Simulation summary

compound, symmetry, system, method, longest Pt–X distance (X = first-shell neighbor) [Å], mean ε_trans [%]
WCoPt, "Imm2, orthorhombic", -1% [010] uniaxial strain, r2SCAN, 2.713, 0.404